[r2SCAN+rVV10 with HSE06 band edges] NbN(100) (Fm-3m) deposited on BaMg2P2(0001) (P-3m1) (remark: this method failed a lab check: a barrier's change between two metals on one substrate): barrier height Φ_Bn = 0.112 eV, barrier height Φ_Bp = 1.64 eV